According to DFT-r2SCAN, CuSiO (space group C2) has an E_form of -1.45 eV atom⁻¹.